With r2SCAN+rVV10, we obtain for a lone copper adatom at a B step on Cu(111) whose edge has indium in every second site (remark: the adatom is metastable, as it's lower once it enters or rearranges the surface; the added element's arrangement is assumed) a ΔE(terrace → step foot) of -0.638 eV.
With r2SCAN+rVV10, we obtain for an Co monomer at an A step, the kind with square microfacets, on Co(0001) a ΔE(terrace → step foot) of -0.585 eV.
With r2SCAN+rVV10, we obtain for a single Rh adatom at a B step (with a triangular microfacet), with W in every second site of its edge, of Rh(111) (remark: the slab's magnetism may be an artefact; the added element's arrangement is assumed) a ΔE(terrace → step foot) of -1.327 eV.
With r2SCAN+rVV10, we obtain for a lone iridium adatom at a B step on Ir(111) whose edge has tantalum in every second site (remark: the added element's arrangement is assumed) a ΔE(terrace → step foot) of -1.313 eV.